Calculated properties

When a Ga atom (bonded to 5 O; 2.49 Å from the defect) at an O vacancy holding one H (charge -1; as H on metal; the missing O was bonded to 3 In and 1 Ga; nearest metals In at 2.1 Å, In at 2.2 Å, Ga at 2.5 Å, In at 2.7 Å and In at 3.6 Å) in amorphous indium gallium oxide with an atomic In:Ga ratio of 3:1 is calculated with HSE06 on r2SCAN geometries (remark: such values missed their lab check; a learned potential made the glass; it may ionize in a larger cell; metals trap two of the electrons, and in HSE06 such forms are almost never as stable as charge +1), the C_Q (e²qQ/h) of ⁷¹Ga is 38.1 MHz. We ran HSE06 on r2SCAN geometries on a Ga atom (bonded to 4 O; 3.08 Å from the defect) at interstitial H (charge -1; as a hydroxyl; nearest metals Zn at 2.4 Å, Zn at 2.4 Å, Ga at 2.6 Å, In at 2.7 Å and Ga at 3.0 Å) in amorphous 1:3:6 indium-gallium-zinc oxide (remark: such values missed their lab check; a learned potential made the glass; metals trap two of the electrons, and in HSE06 such forms are almost never as stable as charge +1; includes a lasting rearrangement of the glass; the sign means little, as η is near 1) and found that its C_Q (e²qQ/h) of ⁷¹Ga is 17.0 MHz. When a Ga atom (with a share of the trapped electrons; neighbours O at 1.95, 1.98, 2.05 and 2.15 Å; nearest metal Zn at 2.75 Å; 1.56 Å from the defect) at an O vacancy with one H 3.0 Å away (charge -1; as H on metal; the missing O was bonded to 1 Ga and 2 Zn; the metals nearest to the vacant site are Ga at 1.6 Å, Zn at 1.7 Å, Zn at 2.0 Å, Zn at 3.0 Å and Zn at 3.2 Å) in amorphous In-Ga-Zn oxide (In:Ga:Zn = 5:1:3) is calculated with r2SCAN (remark: such values missed their lab check; a learned potential made the glass; it may ionize in a larger cell; metals trap two of the electrons, and in HSE06 such forms are almost never as stable as charge +1), the C_Q (e²qQ/h) of ⁷¹Ga is -15.2 MHz and the quadrupolar asymmetry is 0.20. We ran r2SCAN on a Ga atom (bonded to 4 O; 3.19 Å from the defect) at an O vacancy holding one H (charge +1; as H on metal; the missing O was bonded to 1 In, 1 Ga and 1 Zn; nearest metals Ga at 1.8 Å, Zn at 2.3 Å, In at 2.6 Å, Ga at 3.2 Å and Zn at 3.3 Å) in amorphous 1:2:1 indium-gallium-zinc oxide (remark: such values missed their lab check; a learned potential made the glass) and found that its C_Q (e²qQ/h) of ⁷¹Ga is -9.2 MHz and its quadrupolar asymmetry is 0.50.